Calculated properties

| Formula | Space group | Functional | Shortest Cr–Mn distance [angstrom] | Shortest Mn–Ru distance [angstrom] |
|---|---|---|---|---|
| cubic RuMn₂Cr | Fm3̄m | r2SCAN meta-GGA | 2.61 | 2.61 |